Simulation summary

LAK gives a neutral Ga-on-Al antisite in MgZnGa2Al2O8 (Imm2) (28-atom cell, from the pure elements) (remark: doubtful: it includes the strain energy of another functional's geometry) a formation enthalpy of 2.99 eV.

HSE06 hybrid DFT gives a neutral W vacancy in Mo$_4$V$_3$W (P4/mmm) (32-atom supercell, elemental reference states) (remark: doubtful: it includes the strain energy of another functional's geometry) a formation enthalpy of 4.44 eV.

HSE06 hybrid DFT predicts that a neutral Sc vacancy (site 2 of 2) in Sc4Hf3ZrN8 (R-3m) (32-atom cell, from the pure elements) (remark: doubtful: it includes the strain energy of another functional's geometry) has a formation enthalpy of 3.82 eV.

r²SCAN+D3(BJ) gives a neutral vacancy (site 3 of 4) in I (C2) (24-atom supercell, elemental reference states) a formation enthalpy of 0.79 eV.

SevenNet-0 (machine-learned potential) gives a neutral W vacancy in Co$_9$Ta$_2$W (P4/mmm) (48-atom supercell, elemental reference states) a formation enthalpy of 1.69 eV.

r2SCAN meta-GGA predicts that a neutral Ta vacancy (site 1 of 2) in C$_5$Ta$_3$V$_2$ (R$\bar{3}$m) (40-atom supercell, elemental reference states) has a formation enthalpy of 3.93 eV.

r2SCAN meta-GGA predicts that the neutral Cd self-interstitial in Cd$_2$SeTe (P$\bar{4}$m2) (32-atom supercell, elemental reference states) has a formation enthalpy of 2.30 eV.

PET-OMat-S (machine-learned potential) predicts that a neutral P vacancy (next to 3 Al and 1 In) in AlAs$_2$In$_2$P (P3m1) (48-atom supercell, elemental reference states) has a formation enthalpy of 2.90 eV.

HSE06+D3(BJ) gives a neutral S-on-Se antisite (site 1 of 5) in In4Ga4S3Se5 (P3m1) (48-atom cell, from the pure elements) (remark: doubtful: it includes the strain energy of another functional's geometry) a formation enthalpy of -0.30 eV.

DFT-LDA predicts that a neutral Te vacancy (site 2 of 4) in rhombohedral Ge$_4$Sb$_2$Te$_7$ (52-atom supercell, elemental reference states) (remark: doubtful: it includes the strain energy of another functional's geometry) has a formation enthalpy of 1.64 eV.

rMS-RPBEl predicts that a neutral Pt vacancy in Ca$_2$Ge$_2$Pt (C2/m) (30-atom supercell, elemental reference states) (remark: doubtful: it includes the strain energy of another functional's geometry) has a formation enthalpy of 2.45 eV.

r2SCAN meta-GGA gives a neutral F interstitial in BaIrRhO6 (P312) (27-atom cell, from the pure elements) a formation enthalpy of -1.00 eV.

DFT (PBEsol) gives a neutral Al-on-Au antisite in HfAuAl (P-6m2) (36-atom cell, from the pure elements) a formation enthalpy of 0.53 eV.

HSE06 hybrid DFT predicts that the neutral Se self-interstitial in CsF$_6$KSe (P312) (27-atom supercell, elemental reference states) (remark: doubtful: it includes the strain energy of another functional's geometry) has a formation enthalpy of 2.78 eV.

DFT (PBEsol) predicts that a neutral K vacancy (6-fold site) in K2SnSe3 (P-1) (36-atom cell, from the pure elements) has a formation enthalpy of 3.52 eV.

r²SCAN-L gives a neutral Sc vacancy (site 4 of 4) in Al$_2$HfSc$_9$ (P4/mmm) (24-atom supercell, elemental reference states) (remark: doubtful: it includes the strain energy of another functional's geometry) a formation enthalpy of 1.92 eV.

r2SCAN meta-GGA gives a neutral Ag vacancy (site 1 of 2) in Ag$_3$Sn (I4/mmm) (supercell size: 32 atoms, chemical potential limit: Ag-rich) a formation enthalpy of 0.23 eV.

MACE-MPA-0 (machine-learned potential) gives the neutral Ge self-interstitial in hexagonal Ge$_3$Nb$_5$ (supercell size: 32 atoms, chemical potential limit: Ge-rich) a formation enthalpy of -0.51 eV.

DFT (PBEsol) gives a neutral O vacancy (site 8 of 8) in Cd$_2$InO$_8$Sc$_3$ (Cm) (28-atom supercell, elemental reference states) a formation enthalpy of 2.66 eV.

MACE-MPA-0 (machine-learned potential) predicts that a neutral C interstitial defect in Ni$_4$Ru (I4/m) (supercell size: 30 atoms, chemical potential limit: Ru-rich) has a formation enthalpy of 0.52 eV.

DFT-LDA gives a neutral H interstitial defect in Ge$_4$Si$_9$Sn (R3m) (42-atom supercell, elemental reference states) (remark: doubtful: it includes the strain energy of another functional's geometry) a formation enthalpy of 1.13 eV.

HSE06 hybrid DFT gives a neutral Au vacancy (site 2 of 2) in AuO$_3$Sc (Cmmm) (30-atom supercell, elemental reference states) (remark: doubtful: it includes the strain energy of another functional's geometry) a formation enthalpy of 3.63 eV.

r2SCAN meta-GGA predicts that a neutral Fe-on-Sc antisite in ScTaFe4 (F-43m) (24-atom cell, from the pure elements) has a formation enthalpy of 0.68 eV.

DFT-LDA gives neutral antisite Pb on the Sr sublattice in Cl$_2$O$_2$Pb$_2$Sr (C2/m) (28-atom supercell, elemental reference states) (remark: doubtful: it includes the strain energy of another functional's geometry) a formation enthalpy of 4.01 eV.

r2SCAN meta-GGA gives a neutral P-on-Ga antisite (site 3 of 4) in Ga2NP (Cm) (32-atom cell, from the pure elements) (remark: doubtful) a formation enthalpy of 2.14 eV.

DFT-LDA gives a neutral In vacancy (site 2 of 4) in Al$_3$In$_5$N$_8$ (Pm) (32-atom supercell, elemental reference states) (remark: doubtful: it includes the strain energy of another functional's geometry) a formation enthalpy of 6.68 eV.

SevenNet-0 (machine-learned potential) predicts that neutral antisite Pt on the Al sublattice (next to 6 Al, 1 Ni, 3 Pt and 4 Rh) in Al$_4$NiPtRh$_2$ (R$\bar{3}$m) (32-atom supercell, elemental reference states) has a formation enthalpy of 0.96 eV.

DFT (PBEsol) gives a neutral Ni vacancy (site 2 of 4) in Ni$_9$Ti$_2$Zn (P4/mmm) (48-atom supercell, elemental reference states) a formation enthalpy of 2.09 eV.

r2SCAN meta-GGA gives neutral antisite Ni on the Cu sublattice in Al$_2$CuNiRu$_2$ (P4mm) (24-atom supercell, elemental reference states) a formation enthalpy of -0.11 eV.

r²SCAN+SOC predicts that a neutral N interstitial in Hf3B2Bi (P63/mmc) (36-atom cell, from the pure elements) (remark: doubtful: it includes the strain energy of another functional's geometry) has a formation enthalpy of -1.00 eV.

DFT-LDA predicts that a neutral Zn vacancy in Cu$_2$GeS$_3$TeZn (Cm) (32-atom supercell, elemental reference states) (remark: doubtful: it includes the strain energy of another functional's geometry) has a formation enthalpy of 1.70 eV.

DFT (PBEsol) predicts that a neutral Ag vacancy in AgPd$_3$ (Cmmm) (supercell size: 32 atoms, chemical potential limit: Ag-rich) has a formation enthalpy of 1.44 eV.